| Compound | Symmetry | Case | Functional | Defect formation energy [eV] |
|---|---|---|---|---|
| Zr4Co7Ge6 | Im-3m, #229 | neutral Co-on-Zr antisite, 34-atom cell, μi = μi(pure element) | r2SCAN | 3.12 |